{"formula": "RhSi", "sg": "P213", "case": "added Si atom, on a Rh site, having kicked out the Rh atom", "xc": "r2SCAN + dilute-defect thermodynamics", "remark": "not checked against measurements; a host atom left its site as it relaxed; may not be converged with the cell's size", "effective energy of formation of the defect at low temperature, stoichiometric crystal [eV]": 4.92}